At the DD-PBE0 level, SrB₂HfO₆ in #167 shows a computed E_gap of 8.55 eV.
At the HSEsol level, Ti₂InN in #160 shows a computed E_gap of 0.00 eV. Experiment gives Ti2InN (Cr2AlC type, P63/mmc) a band gap of 0 eV (a metal, no gap).
According to r2SCAN, La₃FeO in #221 has a computed E_gap of 0.00 eV.
According to HSE06, BeZn₂Te₃ in #156 has a computed E_gap of 2.68 eV.
At the DD-r2SCANH level, AgSnGaF₆ in #149 shows a computed E_gap of 5.87 eV.
According to r2SCAN, HfPt₂S₆ in #12 has a computed E_gap of 1.22 eV.
At the B1WC level, MgZnHfTiN₄ in #10 (biaxial ε∥ = +2.4%, (001) plane) shows a computed E_gap of 1.82 eV.
According to r2SCAN, Mg₂AsN₃ in #36 (with the lattice vectors of Mg₂SbN₃) has a computed E_gap of 2.41 eV.
According to HSE06, In₂GaAlAs₄ in #8 has a computed E_gap of 0.92 eV.
According to r2SCAN+SOC, Al₃BN₂P₂ in #156 has a computed E_gap of 0.00 eV.
At the PBEsol level, TaWMo₂As₄ in #25 shows a computed E_gap of 0.00 eV.
According to r2SCAN+SOC, Hf₂TaN₃ in #71 has a computed E_gap of 0.00 eV.
At the HSE06 level, Ba₂Zn₃ in #71 (with the lattice vectors of Ca₂Zn₃) shows a computed E_gap of 0.00 eV.
At the rev-vdW-DF2 level, LiS in P-1 shows a computed E_gap of 1.51 eV.
According to vdW-DF, LiIr in #187 has a computed E_gap of 0.00 eV.
At the HISS+SOC level, LaSnN in P4/nmm (on the lattice of LaSnO) shows a computed E_gap of 0.00 eV.